DFT results

Compound & Space group & Method & Mean atomic volume [A^3/atom] \\
\hline
In4Se3S & No. 156 & PET-OMat-S+D3(BJ) (machine-learned potential) & 28.5 \\
AlGaSb2 & No. 115 & LDA & 28.1 \\